Formula	Case	Theory	Remark	Result
Ta-substituted SrTiO3 perovskite (2 Ta replacing Ti, 1 Sr vacancy, 4-f.u. cell)	0 K clamped monodomain response, lowest-energy atomic arrangement found, zero-stress geometry in C2, axes apc ≤ bpc ≤ cpc	r2SCAN+rVV10 with PBEsol's Born charges and ε∞	this method missed its lab check; the cell is polar, so this may be a frozen ferroelectric's response; its symmetry isn't settled; omits the quantum motion that keeps real SrTiO3 non-polar	secant permittivity along a between ±1 MV/cm 166; electric-field-induced polarisation in the a direction at 1 MV/cm 14.62 μC/cm²; energy-storage density W at E = 1 MV/cm (E ∥ a) 5.53 J/cm³
superlattice built from repeated rutile TiO2/GeO2 (100) bilayers	1 and 1 cation planes in turn, stress-free, space group Cmmm, the ideal rutile cell's axes, single domain at 0 K and fixed strain	r2SCAN+rVV10 with PBEsol's Born charges and ε∞	this method missed its lab check; undoped rutile TiO2 comes out much too soft	effective dielectric permittivity across the layers for a field swing of ±1 MV/cm 28.4; induced dipole moment per unit volume perpendicular to the layers at 1 MV/cm 2.43 μC/cm²; out-of-plane ESD at 1 MV/cm 1.21 J/cm³
CaTiO3 perovskite containing 1 calcium vacancy and 1 oxygen vacancy per 8 formula units	0 K clamped monodomain response, lowest-energy atomic arrangement found, zero-stress geometry in P1, axes apc ≤ bpc ≤ cpc	r2SCAN+rVV10 with PBEsol's Born charges and ε∞	this method missed its lab check; functionals give different space groups; seems to include a switch that may be irreversible; the cell is polar, so this may be a frozen ferroelectric's response; r2SCAN+rVV10 overestimates undoped CaTiO3's permittivity	relative permittivity εr in the c direction from the D–E chord between ±1 MV/cm 146; field-induced polarisation along c at 1 MV/cm, stiffer sense 12.59 μC/cm²; charged energy density at 1 MV/cm along c, in the less polarisable sense 3.67 J/cm³; P(1 MV/cm) − P(0) along c in the softer sense 13.12 μC/cm²; stored energy density at 1 MV/cm along c (softer field polarity) 3.84 J/cm³
anatase TiO2 with 2 Al for Ti and 1 O vacancy in 16 formula units	one quasi-random cell, stress-free, space group P1, the ideal anatase cell's axes a ≤ b, single domain at 0 K and fixed strain	DFT (LDA)	the same calculation in r2SCAN+rVV10 missed its lab check	large-signal εr (E ∥ b, ±1 MV/cm) 39.3; P_ind along b (E = 1 MV/cm, stiffer sense) 3.34 μC/cm²; stored energy density U under an electric field of 1 MV/cm in the less polarizable sense along b 1.67 J/cm³; b-axis polarisation at 1 MV/cm relative to zero field (softer sense) 3.43 μC/cm²; energy storage density at 1 MV/cm along b, in the softer direction 1.73 J/cm³
perovskite SrTiO3 with 1 Zr for Ti in 4 formula units	(111) film clamped to the lattice of SrRuO3, space group P1, pseudocubic axes a ≤ b ≤ c, single domain at 0 K and fixed strain	DFT (LDA)	the same calculation in r2SCAN+rVV10 missed its lab check; for one orientation of the dopants; the cell is polar, so this may be a frozen ferroelectric's response; omits the quantum motion that keeps real SrTiO3 non-polar	out-of-plane εr between E = −1 and +1 MV/cm 136; induced OOP polarization at 1 MV/cm (dielectrically stiffer sense) 11.26 μC/cm²; out-of-plane Wst at 1 MV/cm (stiffer field polarity) 4.91 J/cm³
Ca-substituted perovskite BaZrO3 (2 Ca on Ba sites per 8 formula units)	one quasi-random cell, stress-free, space group Pmm2, pseudocubic axes a ≤ b ≤ c, single domain at 0 K and fixed strain	DFT (LDA)	not checked against measurements; the perovskite cell's tilts and polarity may come from its cation order; the cell is polar, so this may be a frozen ferroelectric's response	secant permittivity along a between ±1 MV/cm 51.1; electric-field-induced polarisation in the a direction at 1 MV/cm 4.43 μC/cm²; energy-storage density W at E = 1 MV/cm (E ∥ a) 2.22 J/cm³
Ruddlesden-Popper Sr2TiO4 with 2 Hf for Ti in 4 formula units	lowest arrangement found, stress-free, space group P21/c, the ideal Ruddlesden-Popper cell's axes a ≤ b, single domain at 0 K and fixed strain	DFT-PBEsol	the same calculation in r2SCAN+rVV10 missed its lab check	large-signal εr (E ∥ b, ±1 MV/cm) 38.0; induced dielectric polarization P_ind (E ∥ b, 1 MV/cm) 3.28 μC/cm²; Wst (1 MV/cm, E ∥ b) 1.63 J/cm³
RP-phase Sr4Ti3O10	(001) film clamped to the lattice of SrVO3, space group Cmce, the ideal Ruddlesden-Popper cell's axes a ≤ b, single domain at 0 K and fixed strain	DFT (LDA)	the same calculation in r2SCAN+rVV10 missed its lab check	out-of-plane εr between E = −1 and +1 MV/cm 44.8; P_ind normal to the film (E = 1 MV/cm) 3.88 μC/cm²; volumetric energy storage density (ESD) at 1 MV/cm applied across the film thickness 1.93 J/cm³
RP-phase Sr3Ti2O7	(001) film clamped to the lattice of LaNiO3, space group Ccce, the ideal Ruddlesden-Popper cell's axes a ≤ b, single domain at 0 K and fixed strain	DFT-PBEsol	the same calculation in r2SCAN+rVV10 missed its lab check	out-of-plane εr between E = −1 and +1 MV/cm 37.3; P_ind normal to the film (E = 1 MV/cm) 3.21 μC/cm²; volumetric energy storage density (ESD) at 1 MV/cm applied across the film thickness 1.62 J/cm³
RP-phase Ba4Hf3O10	stress-free, space group I4/mmm, the ideal Ruddlesden-Popper cell's axes a ≤ b, single domain at 0 K and fixed strain	DFT-PBEsol	not checked against measurements; its symmetry isn't settled	large-signal εr (E ∥ b, ±1 MV/cm) 41.9; induced dielectric polarization P_ind (E ∥ b, 1 MV/cm) 3.62 μC/cm²; Wst (1 MV/cm, E ∥ b) 1.81 J/cm³
rutile TiO2 with 2 Al for Ti and 1 O vacancy in 8 formula units	lowest arrangement found, (101) film clamped to the lattice of SnO2, space group P1, the ideal rutile cell's axes, single domain at 0 K and fixed strain	DFT (LDA)	the same calculation in r2SCAN+rVV10 missed its lab check; the cell is polar, so this may be a frozen ferroelectric's response; undoped rutile TiO2 comes out much too soft	out-of-plane εr between E = −1 and +1 MV/cm 78.3; induced OOP polarization at 1 MV/cm (dielectrically stiffer sense) 5.70 μC/cm²; out-of-plane Wst at 1 MV/cm (stiffer field polarity) 2.72 J/cm³
SrCeO3 (perovskite)	Pnma (No. 62), zero-stress lattice, pseudocubic setting a ≤ b ≤ c, mechanically clamped single domain at 0 K	r2SCAN+rVV10 with PBEsol's Born charges and ε∞	not checked against measurements	secant permittivity along a between ±1 MV/cm 33.3; electric-field-induced polarisation in the a direction at 1 MV/cm 2.86 μC/cm²; energy-storage density W at E = 1 MV/cm (E ∥ a) 1.45 J/cm³
rutile-structured TiO2	(001) film clamped to the lattice of IrO2, space group P42/mnm, the ideal rutile cell's axes a ≤ b, single domain at 0 K and fixed strain	DFT (LDA)	the same calculation in r2SCAN+rVV10 missed its lab check; undoped rutile TiO2 comes out much too soft	out-of-plane εr between E = −1 and +1 MV/cm 196; P_ind normal to the film (E = 1 MV/cm) 17.30 μC/cm²; volumetric energy storage density (ESD) at 1 MV/cm applied across the film thickness 8.39 J/cm³
magnesium- and fluorine-doped TiO2 anatase (1 Mg in place of titanium and 2 F in place of oxygen in 16 formula units)	stress-free C2 cell, most stable atomic arrangement found, axes from the ideal anatase lattice (a ≤ b), evaluated for a single domain at 0 K with strain clamped	r2SCAN+rVV10 with PBEsol's Born charges and ε∞	this method missed its lab check	large-signal εr (E ∥ b, ±1 MV/cm) 55.3; P_ind along b (E = 1 MV/cm, stiffer sense) 4.74 μC/cm²; stored energy density U under an electric field of 1 MV/cm in the less polarizable sense along b 2.34 J/cm³; b-axis polarisation at 1 MV/cm relative to zero field (softer sense) 4.87 μC/cm²; energy storage density at 1 MV/cm along b, in the softer direction 2.41 J/cm³
rock-salt MgO	(111) film at -1% biaxial strain, space group R-3m, pseudocubic axes a ≤ b ≤ c, single domain at 0 K and fixed strain	DFT (LDA)	not checked against measurements; r2SCAN+rVV10 misses the rise in permittivity seen in real (Be,Mg)O films	out-of-plane εr between E = −1 and +1 MV/cm 9.00; P_ind normal to the film (E = 1 MV/cm) 0.71 μC/cm²; volumetric energy storage density (ESD) at 1 MV/cm applied across the film thickness 0.35 J/cm³
superlattice built from repeated rutile TiO2/GeO2 (001) bilayers	7 cation layers alternating with 1, unstressed C2/m phase, parent rutile axes with a ≤ b, single-domain state at 0 K, strain held fixed	DFT-PBEsol	the same calculation in r2SCAN+rVV10 missed its lab check; undoped rutile TiO2 comes out much too soft	effective dielectric permittivity across the layers for a field swing of ±1 MV/cm 176; induced dipole moment per unit volume perpendicular to the layers at 1 MV/cm 15.50 μC/cm²; out-of-plane ESD at 1 MV/cm 7.03 J/cm³
rutile TiO2 with 2 Al for Ti and 1 O vacancy in 8 formula units	lowest arrangement found, (101) film strained 50% of the way to the lattice of IrO2, space group P1, the ideal rutile cell's axes, single domain at 0 K and fixed strain	DFT-PBEsol	the same calculation in r2SCAN+rVV10 missed its lab check; undoped rutile TiO2 comes out much too soft	out-of-plane εr between E = −1 and +1 MV/cm 66.5; induced OOP polarization at 1 MV/cm (dielectrically stiffer sense) 5.57 μC/cm²; out-of-plane Wst at 1 MV/cm (stiffer field polarity) 2.71 J/cm³
rutile TiO2 with 2 Al for Ti and 1 O vacancy in 8 formula units	lowest arrangement found, (001) film clamped to the lattice of RuO2, space group Cm, the ideal rutile cell's axes a ≤ b, single domain at 0 K and fixed strain	r2SCAN+rVV10 with PBEsol's Born charges and ε∞	this method missed its lab check; undoped rutile TiO2 comes out much too soft	out-of-plane εr between E = −1 and +1 MV/cm 62.8; induced OOP polarization at 1 MV/cm (dielectrically stiffer sense) 5.26 μC/cm²; out-of-plane Wst at 1 MV/cm (stiffer field polarity) 2.56 J/cm³
perovskite SrTiO3 with 1 In substituting for Ti and 1 H interstitial per 8 formula units	0 K clamped monodomain response, lowest-energy atomic arrangement found, zero-stress geometry in P1, axes apc ≤ bpc ≤ cpc	r2SCAN+rVV10 with PBEsol's Born charges and ε∞	this method missed its lab check; the cell is polar, so this may be a frozen ferroelectric's response; omits the quantum motion that keeps real SrTiO3 non-polar	large-signal εr (E ∥ b, ±1 MV/cm) 98.6; P_ind along b (E = 1 MV/cm, stiffer sense) 7.97 μC/cm²; stored energy density U under an electric field of 1 MV/cm in the less polarizable sense along b 3.35 J/cm³; b-axis polarisation at 1 MV/cm relative to zero field (softer sense) 9.32 μC/cm²; energy storage density at 1 MV/cm along b, in the softer direction 3.92 J/cm³
MgO:Be (rock salt, 4 Be_Mg in 16 f.u.)	one quasi-random cell, (001) film at +1% biaxial strain, space group P1, pseudocubic axes a ≤ b, single domain at 0 K and fixed strain	r2SCAN+rVV10 with PBEsol's Born charges and ε∞	not checked against measurements; r2SCAN+rVV10 misses the rise in permittivity seen in real (Be,Mg)O films	out-of-plane εr between E = −1 and +1 MV/cm 9.25; induced OOP polarization at 1 MV/cm (dielectrically stiffer sense) 0.73 μC/cm²; out-of-plane Wst at 1 MV/cm (stiffer field polarity) 0.36 J/cm³
rutile TiO2 supercell (8 formula units) with 1 Sc and 1 V substituting for Ti atoms	lowest-energy configuration found, relaxed to zero stress, space group P1, ideal rutile axes with a ≤ b, single domain at 0 K and constant strain	r2SCAN+rVV10 with PBEsol's Born charges and ε∞	this method missed its lab check; the cell is polar, so this may be a frozen ferroelectric's response; undoped rutile TiO2 comes out much too soft	relative permittivity εr in the c direction from the D–E chord between ±1 MV/cm 73.4; field-induced polarisation along c at 1 MV/cm, stiffer sense 6.38 μC/cm²; charged energy density at 1 MV/cm along c, in the less polarisable sense 3.17 J/cm³; P(1 MV/cm) − P(0) along c in the softer sense 6.44 μC/cm²; stored energy density at 1 MV/cm along c (softer field polarity) 3.20 J/cm³
Ca-substituted perovskite SrTiO3 (4 Ca on Sr sites per 8 formula units)	one quasi-random cell, (001) film clamped to the lattice of SrVO3, space group Pm, pseudocubic axes a ≤ b, single domain at 0 K and fixed strain	r2SCAN+rVV10 with PBEsol's Born charges and ε∞	this method missed its lab check; the perovskite cell's tilts and polarity may come from its cation order; for one orientation of the dopants; the field probably drives it into or near another form; the cell is polar, so this may be a frozen ferroelectric's response; omits the quantum motion that keeps real SrTiO3 non-polar	out-of-plane εr between E = −1 and +1 MV/cm 75.0; induced OOP polarization at 1 MV/cm (dielectrically stiffer sense) 4.63 μC/cm²; out-of-plane Wst at 1 MV/cm (stiffer field polarity) 2.20 J/cm³
La/F co-substituted rutile TiO2 (1 Ti-site La and 1 O-site F per 16 f.u.)	Cm symmetry, lowest in energy of the configurations tested, zero-stress cell, axes as in ideal rutile (a ≤ b), single domain at constant strain and 0 K	r2SCAN+rVV10 with PBEsol's Born charges and ε∞	this method missed its lab check; the rutile cell is partly reconstructed; the rutile cell can't hold a distortion that may lower it; the cell is polar, so this may be a frozen ferroelectric's response; undoped rutile TiO2 comes out much too soft	large-signal εr (E ∥ b, ±1 MV/cm) 104; P_ind along b (E = 1 MV/cm, stiffer sense) 9.12 μC/cm²; stored energy density U under an electric field of 1 MV/cm in the less polarizable sense along b 4.02 J/cm³; b-axis polarisation at 1 MV/cm relative to zero field (softer sense) 9.18 μC/cm²; energy storage density at 1 MV/cm along b, in the softer direction 4.07 J/cm³
perovskite CaTiO3:Y,F (1 Y_Ti + 1 F_O per 8 f.u.)	0 K clamped monodomain response, lowest-energy atomic arrangement found, zero-stress geometry in P1, axes apc ≤ bpc ≤ cpc	DFT-PBEsol	the same calculation in r2SCAN+rVV10 missed its lab check; seems to include a switch that may be irreversible; the cell is polar, so this may be a frozen ferroelectric's response; r2SCAN+rVV10 overestimates undoped CaTiO3's permittivity	secant permittivity along a between ±1 MV/cm 156; field-induced polarization along a at 1 MV/cm (stiffer sense) 5.48 μC/cm²; dielectric energy density under 1 MV/cm applied in the less polarizable sense along a 2.50 J/cm³; induced polarization along the a axis at 1 MV/cm for the softer field polarity 21.98 μC/cm²; stored energy density at 1 MV/cm along a (softer field polarity) 9.43 J/cm³
a (001) superlattice of rutile TiO2 and SiO2	3 and 1 cation planes in turn, stress-free, space group Amm2, the ideal rutile cell's axes a ≤ b, single domain at 0 K and fixed strain	DFT (LDA)	the same calculation in r2SCAN+rVV10 missed its lab check; the cell is polar, so this may be a frozen ferroelectric's response; undoped rutile TiO2 comes out much too soft	effective dielectric permittivity across the layers for a field swing of ±1 MV/cm 83.2; induced dipole moment per unit volume perpendicular to the layers at 1 MV/cm 7.27 μC/cm²; out-of-plane ESD at 1 MV/cm 3.58 J/cm³
perovskite SrTiO3:La,N (1 La_Sr + 1 N_O per 4 f.u.)	0 K clamped monodomain response, lowest-energy atomic arrangement found, zero-stress geometry in P1, axes apc ≤ bpc ≤ cpc	DFT-PBEsol	the same calculation in r2SCAN+rVV10 missed its lab check; the cell is polar, so this may be a frozen ferroelectric's response; omits the quantum motion that keeps real SrTiO3 non-polar	secant permittivity along a between ±1 MV/cm 168; field-induced polarization along a at 1 MV/cm (stiffer sense) 11.96 μC/cm²; dielectric energy density under 1 MV/cm applied in the less polarizable sense along a 5.04 J/cm³; induced polarization along the a axis at 1 MV/cm for the softer field polarity 17.65 μC/cm²; stored energy density at 1 MV/cm along a (softer field polarity) 7.25 J/cm³
rutile-structured TiO2	monodomain P1 film, (101) orientation, epitaxially clamped to WO2, axes of the rutile aristotype, constant-strain response at 0 K	DFT-PBEsol	the same calculation in r2SCAN+rVV10 missed its lab check; undoped rutile TiO2 comes out much too soft	out-of-plane εr between E = −1 and +1 MV/cm 104; induced OOP polarization at 1 MV/cm (dielectrically stiffer sense) 9.12 μC/cm²; out-of-plane Wst at 1 MV/cm (stiffer field polarity) 4.58 J/cm³
anatase TiO2 with 4 F for O and 1 Ti vacancy in 8 formula units	lowest arrangement found, stress-free, space group P2, the ideal anatase cell's axes a ≤ b, single domain at 0 K and fixed strain	r2SCAN+rVV10 with PBEsol's Born charges and ε∞	this method missed its lab check	large-signal εr (E ∥ b, ±1 MV/cm) 53.8; P_ind along b (E = 1 MV/cm, stiffer sense) 4.48 μC/cm²; stored energy density U under an electric field of 1 MV/cm in the less polarizable sense along b 2.19 J/cm³; b-axis polarisation at 1 MV/cm relative to zero field (softer sense) 4.88 μC/cm²; energy storage density at 1 MV/cm along b, in the softer direction 2.44 J/cm³
rutile cell of 8 TiO2 formula units with 1 Ti replaced with Be and 2 H inserted interstitially	lowest-energy configuration found, relaxed to zero stress, space group P1, ideal rutile axes with a ≤ b, single domain at 0 K and constant strain	r2SCAN+rVV10 with PBEsol's Born charges and ε∞	this method missed its lab check; the rutile cell is partly reconstructed; the cell is polar, so this may be a frozen ferroelectric's response; undoped rutile TiO2 comes out much too soft	large-signal εr (E ∥ b, ±1 MV/cm) 63.9; P_ind along b (E = 1 MV/cm, stiffer sense) 5.46 μC/cm²; stored energy density U under an electric field of 1 MV/cm in the less polarizable sense along b 2.72 J/cm³; b-axis polarisation at 1 MV/cm relative to zero field (softer sense) 5.67 μC/cm²; energy storage density at 1 MV/cm along b, in the softer direction 2.86 J/cm³
perovskite-type SrTiO3/BaTiO3 superlattice with (110) interfaces	3 and 1 cation planes in turn, stress-free, space group Pm, pseudocubic axes a ≤ b, single domain at 0 K and fixed strain	DFT (LDA)	the same calculation in r2SCAN+rVV10 missed its lab check; functionals disagree on how polar it is; seems to include a switch that may be irreversible; the cell is polar, so this may be a frozen ferroelectric's response; omits the quantum motion that keeps real SrTiO3 non-polar	effective dielectric permittivity across the layers for a field swing of ±1 MV/cm 277; induced dipole moment per unit volume perpendicular to the layers at 1 MV/cm 24.46 μC/cm²; out-of-plane ESD at 1 MV/cm 4.70 J/cm³
rutile TiO2 codoped with 1 La_Ti and 1 Ta_Ti per 16 f.u.	lowest-energy configuration found, relaxed to zero stress, space group P1, ideal rutile axes with a ≤ b, single domain at 0 K and constant strain	DFT-PBEsol	the same calculation in r2SCAN+rVV10 missed its lab check; the rutile cell is partly reconstructed; the rutile cell can't hold a distortion that may lower it; the cell is polar, so this may be a frozen ferroelectric's response; undoped rutile TiO2 comes out much too soft	relative permittivity εr in the c direction from the D–E chord between ±1 MV/cm 195; field-induced polarisation along c at 1 MV/cm, stiffer sense 15.49 μC/cm²; charged energy density at 1 MV/cm along c, in the less polarisable sense 7.45 J/cm³; P(1 MV/cm) − P(0) along c in the softer sense 18.82 μC/cm²; stored energy density at 1 MV/cm along c (softer field polarity) 9.52 J/cm³
perovskite (SrTiO3)_8 cell with Zn occupying 1 and Ta occupying 2 of the Ti positions	0 K clamped monodomain response, lowest-energy atomic arrangement found, zero-stress geometry in P1, axes apc ≤ bpc ≤ cpc	DFT-PBEsol	the same calculation in r2SCAN+rVV10 missed its lab check; the cell is polar, so this may be a frozen ferroelectric's response; omits the quantum motion that keeps real SrTiO3 non-polar	secant permittivity along a between ±1 MV/cm 140; field-induced polarization along a at 1 MV/cm (stiffer sense) 11.73 μC/cm²; dielectric energy density under 1 MV/cm applied in the less polarizable sense along a 4.67 J/cm³; induced polarization along the a axis at 1 MV/cm for the softer field polarity 12.97 μC/cm²; stored energy density at 1 MV/cm along a (softer field polarity) 5.08 J/cm³